Simulation summary

Formula; Space group; System; Functional; Remark; Result
short-circuited metal-insulator-metal stack (metal: Mo(110), insulator: wurtzite Al0.67Sc0.33N(0001)); -; 8 cation planes thick, ordered alloy with zigzag chains of the rarer cation, bcc Mo strained to fit the film, abrupt single-domain model, with Ta in place of the metal of the electrode's first plane at its top interface, polarized toward the top interface, at the interface that the polarization points away from; r2SCAN+rVV10; not checked against measurements; "vertical distance between the outermost film cations and the electrode's surface plane 2.55 Å; buckling Δz of the first electrode plane 0.29 Å; σ_Bader (electrode half next to the interface) 3.35 e/nm²; mean Bader charge q_Bader of the film's outermost N -2.01 e; furthest extent of the film's nitrogen beyond its last cation layer towards the electrode 0.85 Å"
single adatom of Co on Cu(100) with one quarter of its top-layer sites taken by Sb; -; -; RPBE; "the same calculation in r2SCAN+rVV10 missed its lab check on metal adatoms; the adatom is metastable, as it's lower once it enters or rearranges the surface; the added element's arrangement is assumed"; adsorption energy relative to the free atom (negative = bound) -2.252 eV
tantalum monocarbide; No. 225; vacancy-mediated In diffusion, C-site substitutional–vacancy pair, vacancy also on the C site; r2SCAN meta-GGA; "not checked against measurements; activation energies built on it missed their lab check"; "activation energy for migration in three dimensions 3.11 eV; highest transition-state energy among the impurity hops, referenced to the ground-state impurity–vacancy complex 2.83 eV"
baddeleyite (zirconium dioxide); -; Si_Zr-La_Zr, net charge -1 e; r2SCAN meta-GGA; such values missed their lab check; "initial-state O 1s core-level binding-energy shift relative to the perfect crystal (single atom 3.1 Å from the defect center, lower value of the 2 inequivalent sites at that distance) -0.59 eV; initial-state ΔE_B(O 1s) w.r.t. perfect crystal (one atom at r = 3.1 Å from defect center, higher-valued of 2 site types at this r) -0.40 eV; initial-state O 1s core-level binding-energy shift relative to the perfect crystal (single atom 3.6 Å from the defect center, lower value of the 2 inequivalent sites at that distance) -0.27 eV; initial-state ΔE_B(O 1s) w.r.t. perfect crystal (one atom at r = 3.6 Å from defect center, higher-valued of 2 site types at this r) 0.11 eV; O 1s initial-state CLS (binding-energy scale, perfect-crystal reference) of one atom at a distance of 3.8 Å from the defect centre -0.99 eV; O 1s initial-state CLS (binding-energy scale, perfect-crystal reference) of one atom at a distance of 3.9 Å from the defect centre -0.39 eV"
an O dangling bond (backed by one Si) near the interface of amorphous SiO2 on monolayer MoS2; -; 1.1 Å into the amorphous SiO2 from interface 2, total charge 0, reaction: O-H + H′2 → O-H′ + HH′; r2SCAN+rVV10; "one path at one site in one model; the same calculation in HSE06 missed its lab check"; "activation energy of the forward reaction 2.95 eV; back-reaction barrier, E_b,rev 2.95 eV; energy difference between final and initial states, E_f − E_i 0.00 eV"
gas-phase dissociative electron attachment e⁻ + AsMe2(NiPr2) → AsMe2⁻ + NiPr2; -; -; PBE0-D3(BJ)//ωB97X-D3(BJ); not checked against measurements; thermochemical onset at 0 K 1.67 eV
H3O⁺-mediated Sn–O bond hydrolysis in Sn(OH)3–OSn(OH)3 (SnO2 cluster model) in aqueous solution; -; hydrolysis reaction, 2 additional explicit waters, etchant concentration 1 mol/L; r2SCAN-D4/SMD//B3LYP-D4; "this method missed its lab check; the change with temperature is unreliable; rough, as its top isn't a saddle; the metal has fewer neighbors than in many solids, so may react far more easily than its film; the metal may hold too few waters; ωB97M-V's barriers on metals are below measured ones; forms with a further bridge, which can be much lower, were left out"; "lg(k/s⁻¹) per bond from Eyring theory at 80 °C and c(etchant) = 1 mol/L 6.1; lg(k/s⁻¹) per bond from Eyring theory at 160 °C and c(etchant) = 1 mol/L 7.4"
wurtzite-structure AlN containing 8.33 at.% magnesium and 8.33 at.% zirconium relative to total cations; -; (0001)-oriented film at -1% epitaxial strain, biaxial, one Al40Mg4Zr4N48 special quasirandom structure, uniform switching through the hexagonal layered (h-BN-type) phase; DFT-LDA; not checked against measurements; "ΔE_sw (switching barrier) 365.4 meV per formula unit; energy difference between the reversed and initial states at fixed dopant positions 4.6 meV per formula unit; ferroelectric polarization P_s along c, half of the total reversal 2P_s 130.0 μC/cm²"
Si3N4 on the polar faces of Al0.25Ga0.75N; -; "N atom (bonded to 2 Si at 1.64 to 1.66 Å with an angle of 152°; 0.0 Å from the defect's centre; 3.5 Å into the amorphous Si3N4 from the interface at the N face (000-1) of Al0.25Ga0.75N) at an N dangling bond (backed by two Si) (charge -1; 3.5 Å into the amorphous Si3N4 from the interface at the N face (000-1) of Al0.25Ga0.75N) in a stack"; HSE06 hybrid DFT; one small model of the interface; net charge on N from ground-state IAO population analysis -1.19 e
the gas-phase protolysis Sn(CH3)4 + CH3OH → Sn(CH3O)(CH3)3 + CH4; -; -; transition-state theory with Eckart tunneling on ωB97M-V//ωB97X-D3(BJ); this method missed its lab check on rates; "common logarithm of the high-pressure limiting rate coefficient in cm³ molecule⁻¹ s⁻¹ at 100 °C -32.1; common logarithm of the high-pressure limiting rate coefficient in cm³ molecule⁻¹ s⁻¹ at 200 °C -28.3; common logarithm of the high-pressure limiting rate coefficient in cm³ molecule⁻¹ s⁻¹ at 300 °C -25.7; common logarithm of the high-pressure limiting rate coefficient in cm³ molecule⁻¹ s⁻¹ at 400 °C -23.8"
single Sn adatom on a free monolayer of MoS2, with one top S in 16 missing; -; no chemical reaction with the support; rev-vdW-DF2; "the same calculation in r2SCAN+rVV10 missed its lab check; the program warned about an electronic state"; binding energy relative to the free atom (positive = bound) 3.35 eV
the second intermediate in the aqueous cleavage of the Ti-N bond of TiF3-NHTi(OH)3 (a cluster model of the oxidised surface of a nitride of Ti) by H2O2 (keeping its O-O bond); -; "3 further explicit waters, etchant at 1 mol/L, a path on which the metal first binds the new group; at this point: with the bond whole and a new group other than water on the metal"; ωB97M-V/SMD//B3LYP-D4; -; "Ti-N Wiberg bond order (bond to the leaving group) 0.47; IAO-derived charge of the titanium center 1.60 e; intrinsic atomic orbital (IAO) charge of the departing nitrogen -0.95 e"
gaseous SiCl3(hmds); -; name: (bis(trimethylsilyl)amino)trichlorosilane; G0W0@ωB97X-D3(BJ)//ωB97X-D3(BJ); -; "ionization energy of occupied level 7, counted from the highest, degenerate levels grouped 12.5 eV; ionization energy of occupied level 8, counted from the highest, degenerate levels grouped 13.5 eV; ionization energy of occupied level 9, counted from the highest, degenerate levels grouped 13.9 eV; ionization energy of occupied level 10, counted from the highest, degenerate levels grouped 14.4 eV; ionization energy of occupied level 11, counted from the highest, degenerate levels grouped 14.7 eV; ionization energy of occupied level 12, counted from the highest, degenerate levels grouped 14.7 eV"
gaseous BMe2(acac); -; name: (acetylacetonato)dimethylborane; G0W0@ωB97X-D3(BJ)//ωB97X-D3(BJ); -; "ionization energy of occupied level 1, counted from the highest, degenerate levels grouped 8.9 eV; ionization energy of occupied level 2, counted from the highest, degenerate levels grouped 10.6 eV; ionization energy of occupied level 3, counted from the highest, degenerate levels grouped 11.0 eV; ionization energy of occupied level 4, counted from the highest, degenerate levels grouped 11.4 eV; ionization energy of occupied level 5, counted from the highest, degenerate levels grouped 12.5 eV; ionization energy of occupied level 6, counted from the highest, degenerate levels grouped 12.9 eV"
tin interstitial in amorphous Zr2Al2O7; -; most stable site in each amorphous cell, cell-averaged; DD-PBE0 on r2SCAN geometries; "not checked against measurements; a learned potential made the glass"; transition level ε(4+/2+) measured from the VBM 3.23 eV
α-cristobalite SiO2(101) with 4.9 single silanols per nm²; -; "reaction O-Sb(OEt)2* + Te(SiMe3)2 → O-Sb(OEt)(Te(SiMe3))* + SiMe3(OEt) (ligand swap with a co-reactant; following O-H* + Sb(OEt)3 → O-Sb(OEt)2* + EtOH; the grafted Sb is bonded to one O of the surface), 1.63 nm² cell"; rev-vdW-DF2//r2SCAN+rVV10; not checked against measurements; "adsorption energy before reaction (negative if bound) -0.74 eV; energy of the separated products relative to the separated reactants -0.84 eV; reaction energy from separated reactants to adsorbed products, before desorption -0.66 eV"